{"compound": "melt-quenched amorphous InGaZnO₄ (quench rate 270 K/ps)", "system": "In atom (bonded to 5 O; 3.92 Å from the defect) at an O vacancy (charge +2; the missing O was bonded to 2 In and 2 Zn; nearest metals In at 2.2 Å, In at 2.4 Å, Zn at 2.7 Å, Zn at 2.9 Å and Zn at 3.1 Å)", "method": "HSE06 on r2SCAN geometries", "remark": "such values missed their lab check, which had only other elements; a learned potential made the glass", "quadrupole coupling C_Q of ¹¹⁵In [MHz]": 235}
{"compound": "bare Ru(0001)", "system": "reaction HfCpCl3 → Hf(C5H5)Cl2* + Cl* (HfCpCl3 = trichloro(cyclopentadienyl)hafnium) at a full inhibitor layer of butanethiol (bound by BuSH → C4H9S* + ½ H2; 5.7 per nm²), less one molecule per cell,, 1.57 nm² cell", "method": "r2SCAN+rVV10", "remark": "the inhibitors move aside, over an unknown barrier", "reacting Hf-Cl distance at the transition state [Å]": 3.15, "reacting Hf-Ru distance at the transition state [Å]": 2.70, "reacting Cl-Ru distance at the transition state [Å]": 2.37}
{"compound": "subsurface interstitial H under the Cu(100) surface", "system": "1.7 H atoms/nm², most stable site 2.15 to 4.3 Å deep", "method": "BEEF-vdW on rescaled rev-vdW-DF2 geometries", "remark": "the same calculation in rev-vdW-DF2 missed its lab check on pure metals", "absorption energy (H taken from gaseous ½ H2, negative if exothermic) [eV]": 0.60, "energy relative to H on the surface [eV]": 0.48}
{"compound": "the gas-phase ligand exchange SiHCl3 + AlH(CH3)2 → SiH2Cl2 + Al(CH3)2Cl", "method": "CCSD(T)//ωB97X-D3(BJ)", "remark": "not checked against measurements", "activation enthalpy at 298 K (from separated reactants, singlet path) [kJ/mol]": 2.5}
{"compound": "alpha-quartz SiO2", "space_group": "P3221", "system": "As on Si's site, net spin 0 μB at charge +1 and 1 μB at charge 0", "method": "DD-r2SCAN", "remark": "one charge is never the lowest (negative U); such values missed their lab check", "relaxation energy (charge +1, from the geometry of charge 0) [eV]": 3.22, "Huang Rhys factor (charge +1, from the geometry of charge 0)": 94, "effective phonon energy (charge +1, along the +1/0 configuration coordinate) [meV]": 32, "relaxation energy (charge 0, from the geometry of charge +1) [eV]": 2.89, "Huang Rhys factor (charge 0, from the geometry of charge +1)": 73, "effective phonon energy (charge 0, along the +1/0 configuration coordinate) [meV]": 36}
{"compound": "SiIN(CH₃)₂* dissociation to SiN(CH₃)₂* + I* over Si-terminated TiSi(210) (lattice constants b < c < a)", "method": "optB88-vdW//rev-vdW-DF2", "remark": "not checked against measurements", "reaction energy (each species adsorbed separately) [eV]": 0.02}
{"compound": "the Σ25 (430)[001] symmetric tilt grain boundary in fcc Rh", "method": "RPBE", "remark": "the same calculation in r2SCAN missed its lab check", "grain boundary energy [J/m²]": 1.274}
{"compound": "the gas-phase dissociation Ru(CO)2(CNMe) → Ru(CO)(CNMe) + CO", "system": "CNMe: methyl isocyanide", "method": "B2GP-PLYP-D3(BJ)//ωB97X-D3(BJ)", "remark": "not checked against measurements; a ground state's spin is unsure", "bond dissociation energy at 0 K [eV]": 1.94}
{"compound": "NH₂ on 1 ML H-capped 4H-SiC(0001) (one H atop each top Si)", "system": "coverage 1.02 per nm², reacted: NH3 (with H from the surface, on Si)", "method": "r2SCAN+rVV10", "remark": "not checked against measurements; electrons probably enter the slab's conduction band, so it's sensitive to the cell and method; other products may be lower", "reactive adsorption energy from the gas (negative if exothermic) [eV]": -1.29}
{"compound": "the reaction N2H4* → NH2NH* + H* on Mo(110) precovered with 7.1 NH per nm²", "system": "1.12 nm² cell", "method": "harmonic transition-state theory on RPBE//rev-vdW-DF2", "remark": "the layer rearranges into a lower form than its reference; the layer has a lower arrangement that the search missed; the layer rearranges into a higher form than its reference, and a lower one may exist; the search may have missed a lower arrangement of the layer", "log10 of the backward rate constant in s⁻¹ (300 °C, per site at unit coverages)": -2.1}
{"compound": "monoclinic ZrO₂", "space_group": "No. 14", "system": "Rh_Zr", "method": "hybrid DFT (HSE06)", "distance from the Rh atom to its nearest neighbour, O (charge -1) [Å]": 1.97, "displacement of the Rh atom from the lattice site (charge -1) [Å]": 0.30, "distance from the Rh atom to its nearest neighbour, O (charge -2) [Å]": 2.00, "displacement of the Rh atom from the lattice site (charge -2) [Å]": 0.34, "distance from the Rh atom to its nearest neighbour, O (charge -3) [Å]": 1.99, "displacement of the Rh atom from the lattice site (charge -3) [Å]": 0.90}
{"compound": "N vacancy near the interface of SiO₂ on the polar faces of GaN", "system": "in GaN, 5.9 Å from interface 2 (GaN (000-1), N face, against SiO₂), 4 Ga neighbours", "method": "hybrid DFT (HSE06)", "remark": "one site in one model; shallow levels aren't counted", "stable charge with the Fermi level at the VBM of GaN [e]": 3, "stable charge with the Fermi level at the CBM of GaN [e]": -1}